formula & space group & method & remark & energy relative to the P3m1 phase [meV per atom] \\
\hline
rocksalt magnesium monosulfide & - & hybrid DFT (HSE06) & doubtful: it includes the strain energy of another functional's geometry & -17.99 \\
cubic cadmium monosulfide & No. 216 & DFT (r2SCAN) & doubtful: it includes the strain energy of another functional's geometry & 0.04 \\